Simulation summary

Within r2SCAN+rVV10, La4PS3 in Pm-3m is found to have an elastic shear modulus of 47.2 GPa, a Young modulus of 120 GPa, a negative ratio of transverse to axial strain of 0.27, a crystallographic density Dx of 5.49 g/cc, a bulk modulus of elasticity of 85.5 GPa and an elastic anisotropy index Aᵁ of 1.6.